First-principles data

compound & space group & method & me* [m0] \\
\hline
Au1 Bi1 Se2 & R-3m, #166 & r²SCAN+rVV10 & 0.23 \\
Ca2 Cu1 Li7 N4 & Imm2, #44 & r2SCAN meta-GGA & 0.35 \\
Br8 Fe2 Po1 & C2/m, #12 & r²SCAN+U+rVV10 & 1.50 \\
Cu1 P1 Rb2 & Cmcm, #63 & r²SCAN+rVV10 & 0.44 \\
C14H4N4O2S2 & P21/c, #14 & r²SCAN+rVV10 & 4.60 \\
C23H45N3O3 & P1, #1 & r²SCAN+rVV10 & 3.20 \\
Ca1 Na2 Pu1 Se4 & P2/m, #10 & r²SCAN+rVV10 & 31.00 \\
Br4 K10 O3 & I4/mmm, #139 & r²SCAN+rVV10 & 0.43 \\
Na2BaAl4Si4O16 & Iba2 & r2SCAN meta-GGA & 0.49 \\
Cu1 F8 K1 Pd2 & P-1, #2 & r2SCAN meta-GGA & 9.20 \\
C5H3ClN2O2 & P21/c, #14 & r²SCAN+rVV10 & 5.30 \\
Dy4 O4 Se3 & Amm2, #38 & r2SCAN meta-GGA & 0.23 \\